Computed values

At the PBEsol level, the band of the bend of SiH bonded to Cl and two Ir (the higher in wavenumber of 2 such; one mode per cell) at the reacting site before the step SiH2Cl* → SiH2* + Cl* (earlier: SiH2Cl2 dissociates at its bond to Cl) on bare Ir(111) (1.0 nm² cell) (remark: such values missed their lab check in r2SCAN+rVV10; one H had left the Si atom beforehand, which the equation doesn't show) shows a wave number (harmonic) of 703 cm-1.